According to PBE+D3(BJ), HfSSe in P3m1 (+0.5% biaxial strain in the (0001) plane) has a lowest ω_opt(Γ) (< 0 if imaginary) of 111.7 cm-1.

According to LDA, ε-HfH2 has a bulk elastic modulus of 167 GPa.

At the MACE-MPA-0 (machine-learned potential) level, CaNiSi2O6 clinopyroxene (uniaxial strain ε = -1% along [001]) shows an energy difference ΔE with respect to the unstrained lattice of 0.581 meV atom⁻¹ and a uniaxial stress (tension positive) of -1.637 GPa.

According to r2SCAN, GeSi2 in Imm2 has a lowest ω_opt(Γ) (< 0 if imaginary) of 113.6 cm-1.

According to PBE, CeTi2Si2Sb in P4mm has a spin polarization near EF of 38.03 % and a largest single-site spin moment (m_max) of 0.560 μB.

At the SevenNet-0+D3(BJ) (machine-learned potential) level, rhombohedral Ba2BiTaO6 (-0.8% (0001) biaxial strain) (remark: without LO-TO splitting) shows a maximum zone-center phonon frequency (no LO-TO splitting) of 769 cm-1.

According to PBE0, SnO2 in P3121 (+0.5% (10-10) biaxial strain) has a computed smallest valence-to-conduction band gap at the same k-point of 4.172 eV. In the lab, SnO2 (P42/mnm) shows a band gap of 3.6 eV (n-type).

At the rev-vdW-DF2 level, Mn3Ni3AsP2 in P-6 (-2.4% (0001) biaxial strain) shows a net spin moment of 0.7 Bohr magnetons per atom.

According to PBEsol, SrTiO3 in R3m has a lowest ω_opt(Γ) (< 0 if imaginary) of 70.16 cm-1, an orientationally averaged electronic relative permittivity εr,∞ of 6.228, a n_avg (long-wavelength limit, mean over directions) of 2.496 and a Δn (ne − no) of -0.020. Experimentally, SrTiO3 (Pm-3m) has an electronic permittivity of 6.1 (refractive index squared). Experimentally, SrTiO3 (cubic perovskite, Pm-3m) has a refractive index of 2.38 (single crystal, n0). Experimentally, SrTiO3 (phase not stated) has a size of the birefringence of 0.001 (single crystal, 99% 18O-substituted, ferroelectric, approximate low-temperature maximum, zero field, rotating analyzer).

According to AM05+U, SrPbTi2O6 in Pmm2 has a computed band gap of 2.3 eV. When Pb0.5Sr0.5TiO3 (alloy) is measured, the optical gap is 3.55 eV (film).

At the B3LYP level, CdCl2-type CoCl2 in R-3m (+1.6% uniaxial strain along [11-20], other dimensions held) shows a net spin moment of 1.0 Bohr magnetons per atom.

According to PET-OMat-S (machine-learned potential), TaNbCN in P-6 (uniaxial strain ε = -1% along [0001]) has an atomic volume of 12 Å³ per atom.